Simulation summary

According to DFT (r2SCAN), monoclinic Pd1 Pt3 Si4 in Pm has a volume of 15.0 Å³/atom. According to AM05, a neutral vacant lanthanum site (site 1 of 2) in tetragonal La3 Sc1 Sn12 in P4/mmm (cell size N_atoms = 32) has a density of states within about 0.4 eV of the Fermi level of 0.558 states/eV per atom. At the DFT (LDA) level, germanium replacing silicon (5-fold site) in orthorhombic Mg5 Si3 in Fmmm (1 out of 12) shows a substitution energy of -0.24 eV. According to hybrid DFT (HSE06), the (100) surface of CaCu4Zn4 in I4/m (8.2 Å film) (remark: doubtful: it includes the strain energy of another functional's geometry) has a surface energy of 0.61 J/m2. At the DFT-PBEsol level, a neutral vacant lutetium site (5-fold site) in monoclinic B3 C4 Lu4 in P2/m (cell size N_atoms = 44) shows a density of states within about 0.4 eV of the Fermi level of 0.240 states/eV per atom. At the hybrid DFT (HSE06) level, gallium replacing zinc (next to 4 Al, 4 Ta and 4 Zn) in orthorhombic Al3 Ta2 Zn3 in Pmmm (1 out of 12) shows a substitution energy of 0.17 eV. According to hybrid DFT (HSE06), a neutral gold antisite on the zinc site in triclinic Au1 La8 Zn2 in P-1 (33-atom simulation cell, with respect to the elemental phases) (remark: doubtful: it includes the strain energy of another functional's geometry) has a defect formation energy of -0.95 eV. According to r²SCAN+SOC, a (100) slab of tetragonal La2 Mg1 P2 in P4/mbm (11.5 Å thick) has a work function of 3.08 eV.